First-principles data

SevenNet-0 (machine-learned potential) predicts that intermetallic Ni₃PdIn₂ (I4mm) has a volume of 15.7 Å³/atom.
GGA-PBE predicts that Hf6Co7Zn16 (Fm-3m) has a net magnetic moment of 0.09 μB/atom.
revTPSS predicts that Sr₂HfTiO₆ (strontium hafnium titanium oxide) (I4/m) (remark: doubtful) has a mean electron effective mass of 0.77 m_e.
rSCAN predicts that intermetallic AuAg₃In₄ (P3m1) (remark: doubtful: it includes the strain energy of another functional's geometry) has a formation energy of 0.01 eV/atom.